Simulation summary

Q: What does DFT (r2SCAN) give for BaAs$_{2}$P (C2/m)?
A: The volumetric mass density is 4.82 g/cc and the E$_{compound}$ − E$_{competing}$ phases is 9 meV per atom.

Q: What does DFT (r2SCAN) give for Ta$_{2}$Cr$_{3}$Si (tantalum chromium silicide) (Cmcm) (nonmagnetic calculation)?
A: The volumetric mass density is 11.11 g/cc, the cohesive energy per atom is 5.43 eV atom⁻¹ and the D(E$_{F}$) is 0.382 per eV per atom.

Q: What does r²SCAN+rVV10 give for LaAu$_{3}$Si$_{2}$ (lanthanum gold silicide) (Cmcm)?
A: The volumetric mass density is 11.42 g/cc, the E$_{compound}$ − E$_{competing}$ phases is 0 meV per atom, the cohesive energy per atom is 4.82 eV atom⁻¹ and the D(E$_{F}$) is 0.33 per eV per atom.

Q: What does DFT (r2SCAN) give for BaAg9Zn2 (I41/amd)?
A: The volumetric mass density is 8.79 g/cc, the E$_{compound}$ − E$_{competing}$ phases is 9 meV per atom, the cohesive energy per atom is 2.67 eV atom⁻¹ and the D(E$_{F}$) is 0.28 per eV per atom.